Formula; System; Functional; Remark; Transition-state Bader charge q of the reacting silicon atom [e]; Transition-state Bader charge q of the reacting hydrogen atom [e]
a-SiO2 surface at a coverage of 4.1 F nm⁻²; etch step (*O)3SiF + H2O(g) → (*O)2SiF(OH) + *OH (H2O breaking the Si-O back bond), Si site with initial bond lengths Si-F 1.56 Å and Si-O 1.61, 1.62, 1.64 Å, breaking the 1.62 Å bond, 1.45 nm² cell; r2SCAN+rVV10; "one patch of a glass that a learned potential made; one site of one small amorphous model; the surface is metastable, as it has a lower form; charges from the smooth valence density"; 3.25; 0.68